an O vacancy near the interface of the (001) face of monoclinic HfO2 on amorphous SiO2 (0.6 Å into the amorphous SiO2 from interface 2, at a site bonded to 1 Hf + 1 Si) was studied in TASK (remark: one site in one model; a metastable level in HSE06; the same calculation in HSE06 missed its lab check), where its transition level above valence band of monoclinic HfO2 (+1/0) equals 2.68 eV.